Calculated properties

Crystal & Space group & Case & Functional & Remark & Result \\
\hline
Fm-3m Au(100) on Fm-3m NiO(100) & - & - & r2SCAN+rVV10 with HSE06 band edges & this method failed a lab check: a barrier's change between two metals on one substrate & E_c − E_F at the interface 2.59 eV; E_F − E_v at the interface 2.04 eV \\
IrO2 (110) on YSb (100) & - & - & r2SCAN+rVV10 & - & interface separation energy 2.42 J/m²; minimum atom–atom distance between film and substrate 2.19 Å; work function of the film minus that of the substrate 1.93 eV \\
W2Ni3P & P63/mmc & - & r²SCAN & the magnetic order is undecided & maximum local magnetic moment 0.38 Bohr magnetons; μ_0M_s 0.20 T; magnitude of the spin polarization at the Fermi level 47 %; ferromagnetic stabilization energy relative to the lowest competing magnetic order 1 meV per magnetic atom \\
film of CaS (100) on RbErS2 (0001) & - & - & r2SCAN+rVV10 with HSE06 band edges & 4f levels left out & hole barrier from the film into the substrate -3.04 eV; electron barrier from the substrate into the film -2.81 eV \\
film of NaCl (110) on Zn3P2 (100), lattice match 3 & - & - & r2SCAN+rVV10 with HSE06 band edges & - & hole barrier from the film into the substrate -4.17 eV; electron barrier from the substrate into the film 1.35 eV \\
a-GeSiO4 on a GaN substrate & - & - & r²SCAN & a learned potential made the glass & insulator density 3.00 g/cm^3; ion-clamped dielectric constant of the insulator 2.36 \\
DyScP2 & R-3m & - & r²SCAN & 4f levels left out & calculated VBM–CBM gap 0.00 eV \\
vertical PtTeSe/ZrS2 heterostructure of monolayers & - & - & HSE06 with r2SCAN's spin-orbit shift & - & calculated energy gap of the bottom layer 1.98 eV; calculated energy gap of the top layer 1.13 eV \\
Fe6Be2H & Fm-3m, cubic & - & r²SCAN & - & misfit strain ε on the hexagonal BN(0001) substrate (optimal simple match with symmetry preserved) 0.10 % \\
Fm-3m NaCl(110) on C2/m Ga2O3(100) & - & - & r2SCAN+rVV10 & - & interface separation energy 0.513 J/m²; minimum atom–atom distance between film and substrate 2.48 Å; interface dipole barrier -0.713 eV \\
SrHfO3 (010) on GaAs (100), lattice match 2 & - & - & r2SCAN+rVV10 & - & interface separation energy 1.38 J/m²; minimum atom–atom distance between film and substrate 1.88 Å; interface dipole barrier -0.637 eV \\
Ti3P & P42/n, tetragonal & (0 0 1) face & r²SCAN & - & vacuum work function 3.87 eV \\
PtRe on amorphous Al2O3 & - & - & r2SCAN with HSE06 band edges & a learned potential made the glass; doubtful & E_F − E_v at the interface 3.49 eV \\
Cu (100) on KMgF3 (100) & - & - & r2SCAN+rVV10 & this method failed a lab check: work of separation & interface separation energy 0.508 J/m² \\
P63/mmc Ti3Al(10-10) on P42/mnm MnF2(101) & - & - & r2SCAN+rVV10 with HSE06 band edges & this method failed a lab check: a barrier's change between two metals on one substrate & E_c − E_F at the interface 2.26 eV; E_F − E_v at the interface 2.56 eV \\
film of In (101) on NiTiO3 (0001) & - & - & r2SCAN+rVV10 with HSE06 band edges & this method failed a lab check: a barrier's change between two metals on one substrate & E_c − E_F at the interface 1.11 eV; E_F − E_v at the interface 3.05 eV \\
film of Mo (111) on PbTi3O7 (001) & - & - & r2SCAN+rVV10 with HSE06 band edges & this method failed a lab check: a barrier's change between two metals on one substrate & E_c − E_F at the interface 0.476 eV; E_F − E_v at the interface 2.81 eV \\
BiAlGe6O16 & Pmmn, orthorhombic & - & r²SCAN & - & ΔE_f -1.81 eV per atom \\
film of trigonal SiO2 (01-11) on ScAlN2 (110) [wurtzite (10-10)] & - & - & r2SCAN+rVV10 with HSE06 band edges & - & hole barrier from the film into the substrate -3.34 eV; electron barrier from the substrate into the film 0.312 eV \\
hexagonal BN (0001) on AgAlS2 (110), lattice match 2 & - & - & r2SCAN+rVV10 & - & interface separation energy 0.245 J/m²; minimum atom–atom distance between film and substrate 3.15 Å; interface dipole barrier -0.180 eV \\
tetragonal ZrO2 (101) on SnS2 (0001) & - & - & r2SCAN+rVV10 & - & interface separation energy 0.486 J/m²; minimum atom–atom distance between film and substrate 3.03 Å; interface dipole barrier 0.662 eV \\
Ti-terminated Ti3SiC2 (0001)–Ag (111) interface & - & - & r2SCAN+rVV10 & - & work of interfacial separation per unit area 3.22 J/m²; adhesion energy W_ad (capped at twice the metal's surface energy) 2.48 J/m²; equilibrium contact angle 0 degrees; interfacial distance 2.43 Å \\
film of Nd2O3 (01-11) on Ca2SnO4 (010), lattice match 2 & - & - & r2SCAN+rVV10 with HSE06 band edges & 4f levels left out & hole barrier from the film into the substrate 0.275 eV; electron barrier from the substrate into the film 1.07 eV \\
SrMoO4 (112)–Fe (110) interface & - & - & r2SCAN+rVV10 & - & interfacial distance 1.13 Å \\
P63mc ZnS(10-10) [4H polytype] on I4/mmm Bi2O2Se(101) & - & - & r2SCAN+rVV10 with HSE06 band edges & - & hole barrier from the film into the substrate -1.00 eV; electron barrier from the substrate into the film 1.49 eV \\
SiN2 & Pa-3 & - & r²SCAN & - & modulus of elasticity in shear 369 GPa; modulus of elasticity 820 GPa \\
Au (100) on BaMg2Sb2 (10-11), lattice match 3 & - & - & r2SCAN+rVV10 & - & minimum atom–atom distance between film and substrate 2.62 Å; interface dipole barrier 1.94 eV \\
film of bcc W (100) on LiF (100) & - & - & r2SCAN+rVV10 with HSE06 band edges & this method failed a lab check: a barrier's change between two metals on one substrate & E_c − E_F at the interface 4.39 eV; E_F − E_v at the interface 7.46 eV \\
YPO4 (100)–Pd (001) interface & - & - & r2SCAN+rVV10 & this method failed a lab check: a work of adhesion's change between two substrates & work of interfacial separation per unit area 0.900 J/m²; adhesion energy W_ad (capped at twice the metal's surface energy) 0.904 J/m²; equilibrium contact angle 125 degrees \\
film of Zr3Al3C5 (0001) on AlSb (111)B & - & - & r2SCAN+rVV10 with HSE06 band edges & this method failed a lab check: a barrier's change between two metals on one substrate & E_c − E_F at the interface 0.799 eV; E_F − E_v at the interface 0.755 eV \\
Eu on InAlP2 (110) & - & - & r2SCAN with HSE06 band edges & this method failed a lab check: a barrier's change between two contacts on one III–V crystal; this method failed a lab check: a barrier's change between two nitrides or other such compounds on Si or Ge & E_c − E_F at the interface 0.740 eV; E_F − E_v at the interface 1.49 eV \\
film of La3TaO7 (110) on CaF2 (111) & - & - & r2SCAN+rVV10 with HSE06 band edges & - & hole barrier from the film into the substrate 3.97 eV; electron barrier from the substrate into the film -0.594 eV \\